First-principles data

DFT-PBEsol run on molybdenum disilicide (space group I4/mmm), Zn substitutional on Mo (remark: not checked against measurements) finished: formation energy relative to the most stable Zn site in the extreme Mo-rich limit, where a native defect has zero formation energy = 6.59 eV, formation energy relative to the most stable Zn site in the extreme Si-rich limit, where a native defect has zero formation energy = 0.00 eV, formation energy relative to the most stable Zn site, at the midpoint of the chemical potential range = 2.27 eV
RPBE run on TiSi2 (space group Fddd), Zn on Ti's site, with a the shortest axis and c the longest (remark: not checked against measurements) finished: formation energy relative to the most stable Zn site in the extreme Ti-rich limit, where a native defect has zero formation energy = 3.10 eV, formation energy relative to the most stable Zn site in the extreme Si-rich limit, where a native defect has zero formation energy = 0.00 eV, formation energy relative to the most stable Zn site, at the midpoint of the chemical potential range = 0.58 eV